Computed values

Within r²SCAN with semicore states, an In atom (bonded to 6 O at 2.04 to 2.43 Å) in InGaZnO4 (amorphous, quench rate = 3 K/ps) (melt-quench model no. 5, without defects) (remark: such values missed their lab check, which had only other elements; a learned potential made the glass) is found to have a ¹¹⁵In NQCC (C_Q) of -306 MHz.

An N atom (in a molecule with no bond to the surface; bonded to 2 C; accepting an H bond from O) of intact adsorbed imidazole on hydroxylated α-cristobalite SiO2(101) (single silanols, 4.9 OH/nm²) (at a coverage of 0.61/nm²) was studied in r²SCAN+rVV10, where its shortest N–C bond length equals 1.32 Å, its max. N-C bond distance equals 1.38 Å, its accepted H-bond length (H···acceptor, O donor) equals 1.59 Å and its vertical distance above the highest heavy atom of the adsorbate-free surface equals 1.4 Å.

A Ga atom (bonded to 5 O; 3.58 Å from the defect) at an O vacancy holding one H (charge +1; as H on metal; the missing O was bonded to 3 Ga; nearest metals Ga at 1.7 Å, Ga at 2.5 Å, Ga at 2.6 Å, Ga at 3.6 Å and Ga at 3.6 Å) in Ga2O3 in the amorphous phase was studied in HSE06 on r²SCAN geometries (remark: such values missed their lab check; a learned potential made the glass; includes a lasting rearrangement of the glass), where its ⁷¹Ga NMR quadrupolar coupling parameter C_Q equals -17.6 MHz.

Mn on Si's site in 3C-SiC in F-43m (in its lowest form at each charge) was studied in DD-r²SCAN (remark: not checked against measurements), where its relaxation volume in charge state +1 with the Fermi level at the valence band maximum equals 1.3 Å^3, its defect relaxation volume in charge state +1 at EF = E_CBM equals 1.0 Å^3, its sensitivity of the defect formation energy to biaxial tensile strain in the (001) plane, charge state +1, electron chemical potential at the VBM equals -25 meV/% and its formation energy change per unit tensile strain under [110] uniaxial stress, q = +1, EF at the valence band maximum equals -13 meV/%.

Al on Ti's site next to N on O's site in anatase TiO2 in I41/amd (in its lowest form at each charge) was studied in hybrid DFT (HSE06) (remark: an unsure charge correction; not checked against measurements), where its change in defect formation energy at +1.5% volumetric strain under hydrostatic deformation, charge state +4, Fermi level at the VBM equals -357 meV, its change in defect formation energy at +2% biaxial strain in the (001) plane for charge state +4, with the Fermi level at the VBM equals -438 meV and its E_form(ε = +1%) − E_form(ε = 0), uniaxial σ ∥ [100], q = +4, EF = EV, lowest-energy orientation equals -160 meV.

Within r²SCAN ΔSCF on r²SCAN+rVV10 geometries, an N atom (bonded to 3 C, and to Ru of the surface; one of 2 alike) of intact adsorbed 1,3-dimethylimidazol-2-ylidene on Ru(0001) slab with an ordered (2×2) overlayer of O adatoms in threefold hcp positions (¼ monolayer) (at a coverage of 0.99/nm²) (remark: its lab check passed, but had no case like this; a bond of the surface opens) is found to have a BE(N 1s) relative to the Fermi edge with single-line experimental calibration of 400.52 eV.

OH adsorbed on Si(111), with one H on each top Si atom (coverage 0.87 per nm², intact) was studied in rev-vdW-DF2//r²SCAN+rVV10 (remark: not checked against measurements; a bond of the surface opens), where its electronic adsorption energy ΔE_ads, exothermic negative equals -2.23 eV.

Co on Hf's site in monoclinic HfO2 in P21/c (charge -1, spin 2, about C1 symmetry, nucleus: O with 3 Hf at 2.10 to 2.19 Å and 1 Co at 2.31 Å, 2.31 Å from the atom with the most spin) was studied in r²SCAN on HSE06 geometries, where its electric quadrupole interaction constant eQV_zz/h of O-17 equals -1.32 MHz and its atomic spin population (Voronoi partitioning) equals 0.051 electrons.

Within PBEsol + non-self-consistent spin-orbit coupling on rescaled r²SCAN geometries, a suspended (111)-oriented film, 3 nm in thickness, of Mo in Im-3m (number of atomic layers: 33, T: 300 K, transport axis: [10-1]) (remark: not checked against measurements) is found to have a ballistic conductance per unit width for a Fermi level shift of -0.2 eV of 20.9 G₀/nm, a ballistic conductance per unit width for a Fermi level shift of -0.1 eV of 21.2 G₀/nm, a ballistic conductance per unit width for a Fermi level shift of +0.1 eV of 18.9 G₀/nm and a ballistic conductance per unit width for a Fermi level shift of +0.2 eV of 20.7 G₀/nm.

Within DFT (r2SCAN), Mo1 Si2 in I4/mmm (C11b, uniaxial tension along [001] superimposed on a constant 4 GPa hydrostatic pressure, remaining stresses relaxed, stress and strain zeroed at the hydrostatic state) is found to have a smallest Christoffel matrix eigenvalue ρv² over all directions at 10% tensile strain of 100.0 GPa.

Within harmonic transition-state theory on RPBE//rev-vdW-DF2, Ti(CH3)(NH2)Cl3* + H* -> Ti(NH2)Cl3* + CH4* on N/Ti-terminated TiN (100) is found to have a log₁₀(k1/s⁻¹), forward step, per site with θ = 1 for each adsorbed reactant, T = 200 °C of -1.8, a log₁₀(k1/s⁻¹), forward step, per site with θ = 1 for each adsorbed reactant, T = 300 °C of 0.6, a log₁₀(k1/s⁻¹), forward step, per site with θ = 1 for each adsorbed reactant, T = 400 °C of 2.3 and a log10 of the backward rate constant in site⁻¹ s⁻¹ at 300 °C and unit coverages of -13.0.

Mg on Si's site next to a vacancy of N in beta-Si3N4 in P63/m (charge -2, spin 1/2, on the N site with 3 Si at a mean 1.73 Å, about Cs symmetry, nucleus: Si with 3 N at 1.77 to 1.78 Å, 2.95 Å from the atom with the most spin) was studied in hybrid DFT (HSE06) (remark: the isotropic part lacks core polarization), where its eigenvalue of A(²⁹Si) closest to zero equals -675 MHz, its intermediate-magnitude principal value of the ²⁹Si hyperfine tensor equals -682 MHz and its largest-magnitude principal component of A(²⁹Si) equals -779 MHz.

Within B3LYP-D4/C-PCM, the hydrolysis of the Si–C bond in Si(OH)3-CH2SiH3 (a cluster model of SiC or SiCO) by water in aqueous solution (neat H₂O, direct path not via an adduct, 2 added explicit H₂O) (remark: this method missed its lab check) is found to have a Gibbs energy change at 25 °C on going from the structure at the foot of the ωB97M-V barrier to the one at its top of 203.2 kJ mol⁻¹.

Within DFT (r2SCAN), the H_i–C_O center in alpha-Al2O3 (charge -1, C1 symmetry, atom: the defect's C, with 1 H and 4 Al as neighbours) is found to have a maximum eigenvalue of the atom's 3×3 on-site Hessian block (all other atoms frozen) of 46.2 eV/Å², a middle eigenvalue of the on-site force-constant matrix with all other atoms held fixed of 38.4 eV/Å² and an on-site force constant along the softest direction (all other atoms fixed) of 27.4 eV/Å².

Within PBEsol (partly with r²SCAN force constants) + T-matrix and Boltzmann transport, a H_i center in zinc-blende GeSi (modeled as ordered, q = -1 defects at 1E20/cm³, no phonon scattering by electrons or holes) (remark: the same calculation in r2SCAN missed its lab check on dopants that give free carriers; from a small supercell, whose images affect the defect strongly; the real, disordered material conducts heat much less well) is found to have a LTC at 300 K with a 20 nm boundary MFP of 8.15 W/(m K), a LTC at 300 K with a 100 nm boundary MFP of 18.2 W/(m K) and a LTC at 300 K with a 1000 nm boundary MFP of 37.3 W/(m K).

Within HSE06 on r²SCAN+rVV10 geometries, a free-standing Hf0.5Zr0.5O2 slab (parent phase: tetragonal P42/nmc, orientation: (001), cation layers: 8) (indexed on a 3.6 × 3.6 × 5.2 Å cell, Hf and Zr in alternate planes, in-plane lattice relaxed, with areas as cut, bare) (remark: not checked against measurements) is found to have a relative energy of the parent bulk polymorph, referenced to bulk monoclinic P21/c of 124.3 meV per cation.